{"formula": "InAl7N8", "sg": "Cm", "case": "vanadium (V, which isn't a vacancy) on Al's site, an ordered alloy, on the 4b site with 4 N neighbours at a mean 1.90 Å", "xc": "DD-RSH-CAM", "distance from the V atom to its nearest neighbour, N (charge +2) [Å]": 1.78, "displacement of the V atom from the lattice site (charge +2) [Å]": 0.02, "distance from the V atom to its nearest neighbour, N (charge +1) [Å]": 1.86, "displacement of the V atom from the lattice site (charge +1) [Å]": 0.04, "distance from the V atom to its nearest neighbour, N (charge 0) [Å]": 1.97, "displacement of the V atom from the lattice site (charge 0) [Å]": 0.04}